At the r²SCAN with half a core hole level, an O atom (neighbours Ga at 1.83 Å (which has 4 O), Ga at 1.84 Å (4 O), Zn at 2.03 Å (4 O)) in a-InGaZnO$_4$ (low density, 4.75 g/cc) (quenched structure 2, no defects, broadening of 1 eV, energy axis shifted so the ZnO peak matches experiment) (remark: such values missed their lab check; a learned potential made the glass) shows a photon energy at which the O K-edge absorption cross section first reaches 0.25 Mb of 532.85 eV, an O K-edge XAS centroid (528–548 eV) of 538.93 eV and a X-ray energy at which the O K-edge absorption has its only peak of 536.7 eV. According to DFT (PBEsol), Rh_3 supported on α-cristobalite SiO$_2$(101) with Si-CH$_3$ groups at a coverage of 4.9 nm⁻² (most stable configuration found, no reaction with the surface) (remark: the same calculation in r2SCAN+rVV10 missed its lab check; an atom lies within the surface; rests on an intact structure that is metastable against reacting with the surface) has a binding energy per atom relative to isolated adatoms (positive = bound) of 0.62 eV and a detachment energy of one atom to an isolated adatom of 1.28 eV. According to DFT (PBEsol), a 6-atom Rh cluster on bare monoclinic HfO2(-111) (unreacted with the surface) (remark: the same calculation in r2SCAN+rVV10 missed its lab check) has an energy of the heaped or upright form less the flat-lying form of -1.50 eV. According to HISS, interstitial B in diamond cubic Si (Fd-3m) (net spin 0 μB at charge +1 and 1 μB at charge 0) (remark: one charge is never the lowest (negative U); this method missed its lab check) has a (+/0) CTL above the VBM of 1.10 eV and a (+/0) CTL below the CBM of 0.32 eV. Experimentally, Si (Fd-3m) has a defect level below the conduction band of 0.12 eV (for B, interstitial B, single donor (0/+), negative-U, DLTS under illumination) and a defect level below the conduction band of 0.13 eV (for B, interstitial B, single donor (0/+), negative-U).